When monoclinic K4 O8 P2 Pd1 (C2/m, monoclinic) is calculated with r²SCAN, the m_e* at 23° from [101] is 6.8 m_0 and the effective electron mass in the b direction is 26 m_0.